DFT results

Formula	Case	Method	Remark	Core-level Hf 4f7/2 binding-energy shift (relative to the substrate's own line) [eV]
hydroxylated monoclinic HfO₂(1̄11) surface (2.3 terminal OH/nm², 2.3 bridging OH/nm²)	surface Hf atom (bonded to 7 O, and to N of the adsorbate; 1.9 Å below the adsorbate-free surface's top heavy atom) beside reacted W(NtBu)2(NMe2)2 (turned into C12H31N4OW (with OH from the slab, on Hf and O)), surface coverage 0.57 nm⁻²	PBEsol ΔSCF on r2SCAN+rVV10 geometries	its lab check passed, but had no case like this; other products may be lower; less sure for a transition metal in a compound	0.12